First-principles data

Q: What does DD-r2SCAN give for interstitial rhodium in baddeleyite-type hafnium(IV) oxide (lowest-energy configuration for each charge state) (remark: the supercell may bias an open shell's anisotropy; not checked against measurements)?
A: The gradient of formation energy against tensile biaxial strain, (001) plane, charge +2, p-type limit (E_F at VBM) is -133 meV/% and the strain derivative of the defect formation energy under uniaxial tension along [100], charge state +2, Fermi level at the VBM is -18 meV/%.

Task: estimate the DFT (r2SCAN) result for a substitutional lithium impurity at the gallium site complexed with a substitutional zirconium impurity at the gallium site in β-gallium sesquioxide (lowest-energy configuration for each charge state) (remark: the supercell may bias an open shell's anisotropy; not checked against measurements).
Answer: gradient of formation energy against tensile biaxial strain, (001) plane, charge +1, p-type limit (E_F at VBM) -191 meV/% and strain derivative of the defect formation energy under uniaxial tension along [100], charge state +1, Fermi level at the VBM -60 meV/%